compound, space group, case, functional, energy of the first peak relative to the first inflection point [eV]
tetragonal strontium copper oxychloride (Sr2CuO2Cl2), I4/mmm, "element: O, hole: whole", r2SCAN meta-GGA, 0.6
Li2SiF6, P321, "element: Si, hole: whole", r2SCAN meta-GGA, 0.6
ZrSiO4, I41/amd, "element: Si, hole: whole", r2SCAN meta-GGA, 3.50